Simulation summary

Compound & Symmetry & Method & Result \\
\hline
Sm4SbSe3 & I4/mmm & PBEsol & N(E) within ~0.2 eV of E$_{F}$ 4.837 states/eV per atom; spin polarization near E$_{F}$ 99.04 %; largest single-site spin moment (m$_{max}$) 5.596 Bohr magnetons \\
RhPt6Ag3 & P3m1 & AM05 & N(E) within ~0.2 eV of E$_{F}$ 1.170 states/eV per atom; spin polarization near E$_{F}$ 0.94 %; largest single-site spin moment (m$_{max}$) 0.148 Bohr magnetons \\
EuMg2AgSi & I4mm & optPBE-vdW & N(E) within ~0.2 eV of E$_{F}$ 1.696 states/eV per atom; spin polarization near E$_{F}$ 76.23 %; largest single-site spin moment (m$_{max}$) 6.551 Bohr magnetons \\
monoclinic TiW$_{2}$NiSi$_{4}$ & #6 & PBEsol & N(E) within ~0.2 eV of E$_{F}$ 0.671 states/eV per atom; shear modulus (VRH average) 57.07 GPa; E$_{Hill}$ 156.6 GPa; Poisson's ratio (Voigt–Reuss–Hill average) 0.371; v$_{L}$ (polycrystal) 5.569 km s⁻¹; polycrystalline transverse sound velocity 2.518 km s⁻¹ \\